{"formula": "rutile ruthenium dioxide", "case": "shear strain of +2.25% between the [100] and [001] directions", "xc": "DFT (PBEsol)", "electronic density of states near the Fermi level (within about 0.2 eV) [states/eV per atom]": 0.584, "directionally averaged bare plasma frequency [eV]": 3.663, "direction-averaged ρλ [10⁻¹⁶ Ω m²]": 11.55, "strain energy Es [meV atom⁻¹]": 1.866, "τ_shear [GPa]": 2.595, "measured": "unstrained RuO2 (P42/mnm): plasma energy = 5.22 eV (Drude term of Drude-Lorentz fit, bulk)"}
{"formula": "Ag3Cu2In", "sg": "P-6m2", "xc": "DFT (r2SCAN)", "electronic density of states near the Fermi level (within about 0.2 eV) [states/eV per atom]": 0.227, "directionally averaged bare plasma frequency [eV]": 7.230, "in-plane Drude plasma frequency [eV]": 7.142, "free-carrier plasma energy in the c direction [eV]": 7.402, "direction-averaged ρλ [10⁻¹⁶ Ω m²]": 11.21, "basal-plane ρλ [10⁻¹⁶ Ω m²]": 10.78}
{"formula": "RuRh4Ga5", "sg": "P4/mmm", "xc": "hybrid DFT (HSE06)", "electronic density of states near the Fermi level (within about 0.2 eV) [states/eV per atom]": 0.186, "GH [GPa]": 96.14, "Young's modulus (Voigt–Reuss–Hill average) [GPa]": 251.1, "elastic tensor component C11 [GPa]": 347.2, "elastic tensor component C12 [GPa]": 157.8, "elastic tensor component C13 [GPa]": 142.4}
{"formula": "Cu2SnGaP4", "sg": "I-4", "xc": "DFT (PBEsol)", "electronic density of states near the Fermi level (within about 0.2 eV) [states/eV per atom]": 0.469, "GH [GPa]": 11.34, "Young's modulus (Voigt–Reuss–Hill average) [GPa]": 32.60, "elastic tensor component C11 [GPa]": 91.41, "elastic tensor component C12 [GPa]": 88.88, "elastic tensor component C13 [GPa]": 78.89}
{"formula": "MgGePAs", "sg": "R3m", "xc": "r2SCAN+SOC", "electronic density of states near the Fermi level (within about 0.2 eV) [states/eV per atom]": 0.082}
{"formula": "platinum digermanide", "sg": "Pnnm", "xc": "DFT (PBEsol)", "electronic density of states near the Fermi level (within about 0.2 eV) [states/eV per atom]": 0.360, "directionally averaged bare plasma frequency [eV]": 4.317, "direction-averaged ρλ [10⁻¹⁶ Ω m²]": 17.09}
{"formula": "AgTe2S", "sg": "Cm", "xc": "HISS", "electronic density of states near the Fermi level (within about 0.2 eV) [states/eV per atom]": 0.265, "Fermi velocity averaged over the Fermi surface [10⁵ m/s]": 5.409}
{"formula": "Nb5Ru", "sg": "P4/mmm", "case": "+1.6% uniaxial strain along [100], other dimensions held", "xc": "DFT (r2SCAN)", "electronic density of states near the Fermi level (within about 0.2 eV) [states/eV per atom]": 0.778, "strain energy Es [meV atom⁻¹]": 3.866, "σ (uniaxial, tension positive) [GPa]": 4.534}
{"formula": "Au3Al2", "sg": "I4/mmm", "xc": "hybrid DFT (HSE06)", "electronic density of states near the Fermi level (within about 0.2 eV) [states/eV per atom]": 0.212}
{"formula": "ZrCuPdAu", "sg": "Pmmm", "xc": "r2SCAN+SOC", "electronic density of states near the Fermi level (within about 0.2 eV) [states/eV per atom]": 1.007, "Fermi velocity averaged over the Fermi surface [10⁵ m/s]": 2.871}
{"formula": "LaGaAl3", "sg": "I4mm", "xc": "DFT (r2SCAN)", "electronic density of states near the Fermi level (within about 0.2 eV) [states/eV per atom]": 0.479, "directionally averaged bare plasma frequency [eV]": 5.110, "in-plane Drude plasma frequency [eV]": 4.763, "free-carrier plasma energy in the c direction [eV]": 5.740, "direction-averaged ρλ [10⁻¹⁶ Ω m²]": 13.48, "basal-plane ρλ [10⁻¹⁶ Ω m²]": 15.77}
{"formula": "SrMgAu2Sn2", "sg": "P-3m1", "case": "in the unit cell of SrMgAu2Ga2", "xc": "DFT (PBEsol)", "electronic density of states near the Fermi level (within about 0.2 eV) [states/eV per atom]": 0.355}
{"formula": "CoPt", "sg": "R-3m", "case": "on the lattice of RhPt", "xc": "DFT (r2SCAN)", "electronic density of states near the Fermi level (within about 0.2 eV) [states/eV per atom]": 0.868, "Fermi velocity averaged over the Fermi surface [10⁵ m/s]": 4.120, "spin polarisation in the vicinity of the Fermi level [%]": -54.72, "highest spin moment of any atom [μ_B]": 2.144, "measured": "unstrained CoPt (CuAuI type, P4/mmm): ordered moment = 1.6 μB (for Co, atomically ordered)"}
{"formula": "Mo4Cu3Pt", "sg": "Fmm2", "case": "in the unit cell of Mo4Ir3Pt", "xc": "DFT (r2SCAN)", "electronic density of states near the Fermi level (within about 0.2 eV) [states/eV per atom]": 0.658}
{"formula": "SrAl2", "sg": "I4_1/amd", "case": "in the unit cell of SrZn2", "xc": "hybrid DFT (HSE06)", "electronic density of states near the Fermi level (within about 0.2 eV) [states/eV per atom]": 0.526}
{"formula": "CdSe", "sg": "P3121", "xc": "DFT (PBEsol)", "remark": "doubtful: the cell may not be fully relaxed", "electronic density of states near the Fermi level (within about 0.2 eV) [states/eV per atom]": 0.011}
{"formula": "rock-salt ZrC", "sg": "Fm-3m", "case": "+2% uniaxial strain along [111]", "xc": "rSCAN", "electronic density of states near the Fermi level (within about 0.2 eV) [states/eV per atom]": 0.136, "strain energy Es [meV atom⁻¹]": 6.492, "σ (uniaxial, tension positive) [GPa]": 8.050}
{"formula": "famatinite-type Cu3AsSe4", "case": "+1.6% uniaxial deformation along [001], cell otherwise fixed", "xc": "OFR2", "electronic density of states near the Fermi level (within about 0.2 eV) [states/eV per atom]": 0.351, "strain energy Es [meV atom⁻¹]": 1.051, "σ (uniaxial, tension positive) [GPa]": 1.349}
{"formula": "IrCuAl4", "sg": "R-3m", "xc": "revTPSS", "electronic density of states near the Fermi level (within about 0.2 eV) [states/eV per atom]": 0.333}
{"formula": "LaNiCu2", "sg": "R3m", "xc": "r2SCAN+rVV10", "electronic density of states near the Fermi level (within about 0.2 eV) [states/eV per atom]": 0.514, "Fermi velocity averaged over the Fermi surface [10⁵ m/s]": 3.774}
{"formula": "Au3SeF2", "sg": "Immm", "xc": "DFT (PBEsol)", "electronic density of states near the Fermi level (within about 0.2 eV) [states/eV per atom]": 0.216}
{"formula": "Ti3In", "sg": "I4/mmm", "xc": "r2SCAN+rVV10", "electronic density of states near the Fermi level (within about 0.2 eV) [states/eV per atom]": 0.796, "Fermi velocity averaged over the Fermi surface [10⁵ m/s]": 2.720}
{"formula": "Ti2AuC", "sg": "R3m", "xc": "DFT (PBEsol)", "electronic density of states near the Fermi level (within about 0.2 eV) [states/eV per atom]": 0.936, "Fermi velocity averaged over the Fermi surface [10⁵ m/s]": 1.812, "GH [GPa]": 48.41, "Young's modulus (Voigt–Reuss–Hill average) [GPa]": 132.8, "elastic tensor component C11 [GPa]": 232.0, "elastic tensor component C12 [GPa]": 174.3}
{"formula": "ScTiP", "sg": "P4/nmm", "xc": "rVV10", "electronic density of states near the Fermi level (within about 0.2 eV) [states/eV per atom]": 0.934}
{"formula": "LaYIrPd", "sg": "F-43m", "xc": "DFT (PBEsol)", "electronic density of states near the Fermi level (within about 0.2 eV) [states/eV per atom]": 0.591, "Fermi velocity averaged over the Fermi surface [10⁵ m/s]": 5.505, "GH [GPa]": 29.12, "Young's modulus (Voigt–Reuss–Hill average) [GPa]": 80.09, "elastic tensor component C11 [GPa]": 149.6, "elastic tensor component C12 [GPa]": 85.39}
{"formula": "HfRh2Zn", "sg": "Pmmm", "case": "in the unit cell of TaRh2Zn", "xc": "r2SCAN+SOC", "electronic density of states near the Fermi level (within about 0.2 eV) [states/eV per atom]": 0.276, "Fermi velocity averaged over the Fermi surface [10⁵ m/s]": 6.069}
{"formula": "LaZrNi2Ge2", "sg": "P-3m1", "xc": "DFT-LDA", "electronic density of states near the Fermi level (within about 0.2 eV) [states/eV per atom]": 0.580}
{"formula": "AlCu", "sg": "P6/mmm", "case": "+2.4% uniaxial strain along [1-100], other dimensions held", "xc": "TM", "electronic density of states near the Fermi level (within about 0.2 eV) [states/eV per atom]": 0.310, "σ (uniaxial, tension positive) [GPa]": 4.751}
{"formula": "YZr2N3", "sg": "P-3m1", "xc": "optB88-vdW", "electronic density of states near the Fermi level (within about 0.2 eV) [states/eV per atom]": 0.280}
{"formula": "NiAg7", "sg": "Fm-3m", "xc": "MS-B86bl", "electronic density of states near the Fermi level (within about 0.2 eV) [states/eV per atom]": 0.300}
{"formula": "Hf2CuH2", "sg": "I4/mmm", "xc": "DFT-LDA", "electronic density of states near the Fermi level (within about 0.2 eV) [states/eV per atom]": 0.614}
{"formula": "Ta2Cu", "sg": "I4/mcm", "xc": "HSE12", "electronic density of states near the Fermi level (within about 0.2 eV) [states/eV per atom]": 0.424}